{"formula": "Hf2TiN2", "sg": "R3m", "xc": "TPSS", "remark": "doubtful: it includes the strain energy of another functional's geometry", "E_f [eV atom⁻¹]": -1.38}
{"formula": "Pt₅Ga", "sg": "P6̄2m", "xc": "hybrid DFT (HSE06)", "E_f [eV atom⁻¹]": -0.29}
{"formula": "TaSnSe₂", "sg": "P6̄m2", "case": "-2.25% uniaxial strain along [1-100], other dimensions held", "xc": "rev-vdW-DF2", "min. optical phonon freq. at Γ (imag. as negative) [cm⁻¹]": 26.82}
{"formula": "wurtzite BAs", "sg": "P6₃mc", "case": "-4.5% uniaxial strain along [0001], other dimensions held", "xc": "CAM-B3LYP", "calculated lowest direct bandgap [eV]": 5.517, "measured": "unstrained BAs (F-43m): smallest direct gap 4.12 eV (298 K, ellipsometry)"}